Computed values

Formula  Symmetry  System  Theory  Surface energy [J/m²]
Sc4SeS2  R-3m  (0001) surface, ending in half a plane of Se over Sc  DFT (r2SCAN)  1.16
SrZn2P2  P-3m1  (0001) surface, ending in Zn over P  DFT (r2SCAN)  0.58